* CuSr4O5 [P2/m]: DFT (r2SCAN) formation energy -2.51 eV per atom